Task: estimate the PBEsol result for ZrTi4MoN6 (P3m1).
Answer: bulk modulus 301 GPa

Q: What does MS1 give for ScGeIO6 (P312)?
A: The hole mass (harmonic mean over directions) is 0.578 m_e.

Q: What does HSE06 give for Au2CuVTe4 (P-42m) (remark: doubtful: two programs disagree under PBEsol)?
A: The volume is 30 Å³ per atom.

Task: estimate the r2SCAN+rVV10 result for Ni3In (Pm-3m) (+1.2% uniaxial strain along [001]).
Answer: density of states within about 0.2 eV of the Fermi level 0.688 states/eV per atom, mean Fermi velocity 2.946 10⁵ m/s, spin polarisation near the Fermi level -63.84 % and largest spin moment on one atom 0.364 μB

Q: What does SevenNet-0 (machine-learned potential) give for FeSi2 (iron disilicide) (P42/mnm) (at the lattice parameters of FeGe2)?
A: The lowest optical phonon at the zone centre (negative if imaginary) is -72.08 cm⁻¹.

Task: estimate the r2SCAN result for Mg4SiGe3N8 (P1).
Answer: mean electron effective mass 0.28 electron masses

Q: What does PET-MAD-S 1.6 (machine-learned potential) give for Hf2ZrAg (P4/mmm)?
A: The formation energy is 0.0 eV per atom.

Q: What does r2SCAN give for SnGe4Si (Imm2) (external pressure of 3 GPa)?
A: The volume is 23 Å³ per atom.

Q: What does DD-r2SCANH give for AuIn5S4Se4 (P-42m)?
A: The theoretical band gap is 1.1 eV.

Task: estimate the SevenNet-l3i5 (machine-learned potential) result for SrOs2O6 (P-31m).
Answer: elastic constant C44 26.20 GPa, Poisson's ratio (Hill average) 0.342, longitudinal speed of sound in a polycrystal 4.087 km/s, transverse speed of sound in a polycrystal 2.004 km/s and elastic Debye temperature 275.5 K

Q: What does BEEF-vdW give for In5P4Sb (I-4m2) (-2% biaxial strain in the (001) plane)?
A: The theoretical band gap is 0.0 eV.

Task: estimate the rVV10 result for Ga2Al2TeSe5 (Cm).
Answer: hole mass (harmonic mean over directions) 0.313 m_e, shear modulus (Hill average) 17.77 GPa, Young's modulus (Hill average) 45.80 GPa, highest zone-centre vibration of the computed cell 305.5 cm⁻¹, energy of mixing from GaAlSe3 and GaAlTe3 in the Cmc21 structure 18.89 meV/atom and Poisson's ratio (Hill average) 0.288

Q: What does HSE06 give for CdZn2HgSeTe3 (Cm)?
A: The lattice constant a is 8.823 Å, the lattice constant b is 8.790 Å, the lattice constant c is 6.291 Å, the density is 6.163 g/cm³, the mean distance to the nearest neighbour is 2.624 Å and the β of the conventional cell is 90.17 °.

Task: estimate the LDA result for CdZn3SeTe3 (R3m) (remark: doubtful: it includes the strain energy of another functional's geometry).
Answer: formation energy -0.4 eV per atom

Task: estimate the evGW0@r2SCAN result for CaMgBiCl (R-3m).
Answer: theoretical band gap 2.3 eV

Q: What does HSE06 give for HfCuSn (P4/nmm)?
A: The volume is 19 Å³ per atom.